Computed values

crystal  symmetry  system  theory  remark  substitution energy [eV]
ZrMoS4  P-6m2  Ti at the Zr position, sublattice concentration 1/4  DFT (LDA)  doubtful: it includes the strain energy of another functional's geometry  0.2
ordered Ge0.125Si0.875  Pm  As at the Ge position, sublattice concentration 1/4  DFT-r2SCAN  -  0.5
InP (indium monophosphide)  I-4m2  Pb at the In position, -0.5% (001) epitaxial strain, dopant fraction 1/16  PBE+D3  doubtful: it includes the strain energy of another functional's geometry  1.3
In3GaSe2S2  P3m1  Pb at the Ga position, -3% (0001) epitaxial strain, dopant fraction 1/4  PBEsol+D3(BJ)  doubtful: it includes the strain energy of another functional's geometry  1.5
SnPtSe4  P-3m1  Bi at the Pt position, sublattice concentration 1/4  r²SCAN+rVV10  doubtful: it includes the strain energy of another functional's geometry  1.3
TaNb2C3  Immm  Pb at the Ta position, +2% biaxial strain in the (001) plane (cubic {110}), 1 in 5 substituted  DFT-r2SCAN  -  7.6
ZrO2  P42/nmc  Cl substituting for O, 1 in 16  MACE-MPA-0 (machine-learned potential)  -  4.8
Nb4VSe8  P6_3/mmc  P at the Se position (3-fold site), sublattice concentration 1/16  DFT-PBEsol  -  1.3
ordered Ge0.25Si0.75O2  Cmmm  Ga at the Si position (site 2 of 2), sublattice concentration 1/6  DFT-PBE  -  4.0
Pb3ZrTi2O9  Cmm2  Sb at the Ti position, sublattice concentration 1/4  MACE-MPA-0 (machine-learned potential)  -  5.8
LaAuAl3  I4mm  Si at the Al position (4-fold site), sublattice concentration 1/15  DFT-PBEsol  -  0.1
MgIn2S4 (magnesium thioindate)  I4_1/amd  Si at the In position, sublattice concentration 1/8  DFT-r2SCAN  doubtful: it includes the strain energy of another functional's geometry  2.0
eta-carbide-type Zr4Pd2O  -  C at the O position, sublattice concentration 1/4  SevenNet-l3i5 (machine-learned potential)  -  3.9
ordered Hf0.5Zr0.5O2  Pmn2_1  Ti at the Zr position, sublattice concentration 1/4  DFT-r2SCAN  doubtful  1.4
AuAgIn  F-43m  Sn at the In position, sublattice concentration 1/8  PET-OMat-S (machine-learned potential)  -  -0.1
In2Al2N3P  Pmm2  Mg at the Al position (next to 2 N), sublattice concentration 1/8  DFT-r2SCAN  doubtful: it includes the strain energy of another functional's geometry  0.4
GeSb2Te4 (GST-124)  R3m  Ag at the Ge position, sublattice concentration 1/4  SevenNet-0 (machine-learned potential)  doubtful: it includes the strain energy of another functional's geometry  0.3
ordered In0.5Ga1.5O3  R3  Ge at the Ga position (site 3 of 3), sublattice concentration 1/12  DFT-PBE  doubtful: it includes the strain energy of another functional's geometry  1.9
Si2CGe  Cm  Bi substituting for Ge (site 3 of 4), 1 in 8  PET-OMAD-S (machine-learned potential)  -  1.8
YCuAs2  P4/nmm  Sn at the As position (4-fold site), sublattice concentration 1/16  optB88-vdW  doubtful: it includes the strain energy of another functional's geometry  1.5
TiZrNTe2  -  Sb at the Zr position in a sheet, sublattice concentration 1/7  PET-OMAD-S (machine-learned potential)  -  4.6
ZrOsP  P31m  As at the P position (next to 6 Os and 3 Zr), sublattice concentration 1/9  DFT-r2SCAN  -  1.0
Sb2SSeI2  Pmn2_1  Si at the Sb position (3-fold site), sublattice concentration 1/8  PBE+D3(BJ)  -  0.9
Zn4SnSiO8  F-43m  P at the O position (1-fold site), sublattice concentration 1/32  MACE-MPA-0 (machine-learned potential)  -  4.9
Mg4SSeTe2  Amm2  N at the S position, sublattice concentration 1/4  DFT-PBEsol  -  3.0
W (wolfram)  Im-3m  Nb at a substitutional site, sublattice concentration 1/32  DFT-PBEsol  -  -0.3
HfPtSi  Pnma  Ag substituting for Pt, 1 in 8  DFT (LDA)  doubtful: it includes the strain energy of another functional's geometry  2.2
TaW2Si6  C2/m  vanadium at the Ta position, sublattice concentration 1/5  DFT-r2SCAN  -  0.0
Co2ZrSi2  I4/mmm  Nb at the Zr position, sublattice concentration 1/5  DFT-PBEsol  -  1.3
BaSr2Hf3O9  P4/mmm  P at the O position (site 2 of 4), sublattice concentration 1/18  RPBE  doubtful: it includes the strain energy of another functional's geometry  6.6
Ti2Pt2SiGe  P-4m2  Cu at the Pt position, sublattice concentration 1/8  PET-OMat-S (machine-learned potential)  -  2.0
ZrSSe  -  Sb at the S position in a sheet, sublattice concentration 1/12  DFT (LDA)  doubtful: it includes the strain energy of another functional's geometry  3.1